formula, symmetry, method, result
Ba16TiOsW6O40, P1, HSE06, cell volume per atom 15.4 Å³/atom
orthorhombic CsSnBr3, -, r²SCAN+rVV10, bulk modulus B_0 22 GPa
triclinic La12AgCu11O36, #2, HSE06, ρ 7.27 g cm⁻³; E_hull (compound itself excluded from the hull) 92 meV atom⁻¹
MnH4P2O6, C2/c, r²SCAN+U+rVV10, magnetic moment per atom 0.00 Bohr magnetons per atom
tetragonal Nb5Ge3, #140, MS2, formation energy from the elements -0.59 eV atom⁻¹
PdOsSbTe3, P21, r²SCAN, ρ 9.15 g cm⁻³; E_hull (compound itself excluded from the hull) 49 meV atom⁻¹; cohesive energy E_c 3.81 eV atom⁻¹; N(E_F) 0.31 per eV per atom
monoclinic Zr2GeSeS4 (100), #11, r²SCAN, surface formation energy 0.04 J/m²
monoclinic Ag2ZnSiSe4, #7, HSE06, calculated E_g (direct) 2.12 eV